Calculations on C3N4Si [Pm] with PBEsol yield a static relative permittivity of 8.0.

With PBEsol, we obtain for HfMo2O8 [P-3m1] (remark: doubtful: it includes the strain energy of another functional's geometry) a ΔE_f of -2.40 eV atom⁻¹.